Calculations on β-Ga2O3 (C2/m) with 4.17% La occupancy of the Ga sublattice (N_La = 1.6×10²¹ cm⁻³) (uncharged dopants in a regular array, each next to 6 oxygen atoms, r2SCAN lattice as before doping, mirror-only site symmetry, SOC ignored) with HSE06 on r2SCAN geometries (remark: not checked against measurements) yield an energy shift upon doping of the lowest component of the split valence band maximum of -0.054 eV, a VBM spectral weight (lowest split component) of 10 %, an E_v(doped) − E_v(undoped) for the second-lowest sublevel of the split edge of 0.007 eV and a Bloch spectral weight of the second level of the split VBM in order of increasing energy of 68 %.
With HSE06, we obtain for oxygen-site phosphorus in MgO (magnesia) in Fm-3m, no. 225 (uncharged, spin magnetic moment 1 μ_B) an on-site force constant of P along the softest direction of 17.7 eV/Å², an on-site force constant of P along the intermediate principal axis of 21.7 eV/Å² and a maximum principal value of the onsite force-constant tensor Φ_ii of the phosphorus atom of 21.7 eV/Å².